First-principles data

DFT (r2SCAN) run on iridium dioxide (IrO2) in #136, rutile structure, uniaxial tensile stress along [110] (remark: past the first instability in r2SCAN) finished: d_min(Ir–O) at peak stress (neighbor pairs of the unstrained lattice) = 1.92 Å, length of the longest original Ir–O bond at the stress maximum = 2.31 Å